Calculated properties

Compound, Space group, System, Method, Remark, Result
PdLi6, R-3m, -, PET-OMat-S (machine-learned potential), -, elastic constant C44 6.31 GPa; Hill-averaged Poisson ratio 0.372; polycrystalline longitudinal sound velocity 3.865 km s⁻¹; transverse sound velocity vt of the polycrystalline aggregate 1.743 km s⁻¹; Debye temperature from elastic constants 230.0 K
Zr5MoCu2, I4/mmm, -, PBEsol, -, mean atomic volume 18.2 Å³ per atom
Cs2HfNa2Te4, "C222, no. 21", -, PBEsol, -, mean atomic volume 42.2 Å³ per atom
BrCl5Cs2Ge, "I4mm, no. 107", -, PET-OMAD-S (machine-learned potential), -, minimum optical phonon frequency ω_min at the Γ point (imaginary modes negative) 46.66 cm⁻¹
O9PbSn2Sr3, "P-3m1, no. 164", P = 16 GPa, r²SCAN, -, mean atomic volume 12.9 Å³ per atom
AuCd2InSe4, "Cm, no. 8", -, r²SCAN, -, theoretical density 6.227 g/cm³; mean nearest-neighbor separation 2.591 Å; a 15.86 Å; b-axis length 4.300 Å; lattice parameter c 7.530 Å; interaxial angle β in the conventional cell 117.7 deg
MgCuAlTe3, Cm, -, HSE06, -, mean atomic volume 29.6 Å³ per atom
O12Sc6W, "R-3, no. 148", "ε_[1-100] = -2%, uniaxial", PBEsol, doubtful, electron band mass 3.51 m0